Calculations on C₇Ta₄WZr₂ [Cm, #8] (fixed Ta₄WTi₂C₇ cell) with GGA-PBE yield a density of states within about 0.4 eV of the Fermi energy of 0.288 states/eV per atom.
Calculations on Fe₃La₄MnSi₄ [P-4m2, #115] ((110) biaxial strain, ε = +3%) with GGA-PBEsol yield a density of states within about 0.4 eV of the Fermi energy of 0.954 states/eV per atom, a spin polarisation near the Fermi level of -17.66 %, a highest spin moment of any atom of 1.308 μ_B, a strain energy E_s of 15.12 meV/atom and an average in-plane normal stress (+ tensile, − compressive) of 3.895 GPa.
With MS2, we obtain for Cu₆S₅Se [P3m1, #156] a density of states within about 0.4 eV of the Fermi energy of 0.315 states/eV per atom.
With PBE+rVV10L, we obtain for HfRu₈Sc₃ [R3m, #160] a density of states within about 0.4 eV of the Fermi energy of 1.046 states/eV per atom.
Calculations on TiNbO4 [Pmn21] (-1.2% biaxial strain in the (100) plane) with GGA-PBE yield a density of states within about 0.4 eV of the Fermi energy of 0.446 states/eV per atom.
With LAK, we obtain for Br₁₀K₃OW₂ [I4/mmm, #139] (remark: doubtful) a density of states within about 0.4 eV of the Fermi energy of 0.602 states/eV per atom.
Calculations on Fe2CoNi [P4/mmm] (at 7.5 GPa) with GGA-PBEsol yield a density of states within about 0.4 eV of the Fermi energy of 1.076 states/eV per atom, a spin polarisation near the Fermi level of -65.49 % and a highest spin moment of any atom of 2.677 μ_B.
Calculations on SnTe₈TiZr₂ [P2/m, #10] (uniaxially strained by +2% along [100]) with PBE+D3(BJ) yield a density of states within about 0.4 eV of the Fermi energy of 0.428 states/eV per atom, a strain energy E_s of 1.093 meV/atom and a σ (uniaxial, tension positive) of 0.818 GPa.
With GGA-PBE, we obtain for IrO2 [Pa-3] (+2% biaxial strain in the (111) plane) (remark: doubtful) a density of states within about 0.4 eV of the Fermi energy of 0.626 states/eV per atom.
With WC, we obtain for CaCdCo5Zn5 [P3m1] a density of states within about 0.4 eV of the Fermi energy of 0.911 states/eV per atom, a spin polarisation near the Fermi level of -54.80 % and a highest spin moment of any atom of 1.426 μ_B.
With MS2, we obtain for Ti2NbW3Al10 [P4mm] a density of states within about 0.4 eV of the Fermi energy of 0.480 states/eV per atom.
Calculations on W3Mo5N8 [P3m1] (+2.4% uniaxial strain along [0001], other dimensions held) with GGA-PBEsol yield a density of states within about 0.4 eV of the Fermi energy of 0.398 states/eV per atom, a strain energy E_s of 13.03 meV/atom and a σ (uniaxial, tension positive) of 17.94 GPa.
Calculations on Hf3ScTi4Si8 [Pm] (+2.4% biaxial strain in the (001) plane) with GGA-PBEsol yield a density of states within about 0.4 eV of the Fermi energy of 0.424 states/eV per atom, a strain energy E_s of 16.68 meV/atom and an average in-plane normal stress (+ tensile, − compressive) of 6.747 GPa.
With GGA-PBEsol, we obtain for Ge₂NiPt₃Si₂ [Pm, #6] (uniaxially strained by +2.4% along [001], zero transverse strain) a density of states within about 0.4 eV of the Fermi energy of 0.309 states/eV per atom, a strain energy E_s of 5.987 meV/atom and a σ (uniaxial, tension positive) of 5.198 GPa.
With GGA-PBEsol, we obtain for CoWP [Pnma] (+2.4% biaxial strain in the (001) plane, other dimensions held) a density of states within about 0.4 eV of the Fermi energy of 0.652 states/eV per atom.
Calculations on CdSTe4 [Pmn21] with MS2 yield a density of states within about 0.4 eV of the Fermi energy of 0.540 states/eV per atom.
With DFT-LDA, we obtain for CdNiO₄ [Imma, #74] (at a pressure of 6 GPa) a density of states within about 0.4 eV of the Fermi energy of 0.238 states/eV per atom.
With optB86b-vdW, we obtain for BiSbTe₄ [Pmn2₁, #31] a density of states within about 0.4 eV of the Fermi energy of 0.700 states/eV per atom.
With GGA-PBEsol, we obtain for MoO₉Se₂ [Cmmm, #65] (remark: doubtful) a density of states within about 0.4 eV of the Fermi energy of 0.269 states/eV per atom.
Calculations on Au3Ag4In5 [Cm] (-2.25% biaxial strain in the (010) plane, other dimensions held) with GGA-PBEsol yield a density of states within about 0.4 eV of the Fermi energy of 0.270 states/eV per atom and an average in-plane normal stress (+ tensile, − compressive) of -5.223 GPa.
With RPBE, we obtain for TaVCN [P31m] (+1.5% uniaxial strain along [11-20]) a density of states within about 0.4 eV of the Fermi energy of 0.627 states/eV per atom.
Calculations on CoNi₄Si₁₀ [I4/m, #87] ((001) biaxial strain, ε = +2%) with LAK yield a density of states within about 0.4 eV of the Fermi energy of 0.186 states/eV per atom.
With r²SCAN, we obtain for TiNb2N3 [C2/m] (C2/m order) a density of states within about 0.4 eV of the Fermi energy of 0.393 states/eV per atom.
Experimentally, NdSb (phase not stated) has an ordered moment of 2.99 μB (for Nd, 4.2 K). Calculations on NdSb [I4/mmm, #139] with GGA-PBEsol yield a density of states within about 0.4 eV of the Fermi energy of 2.779 states/eV per atom and a highest spin moment of any atom of 3.004 μ_B.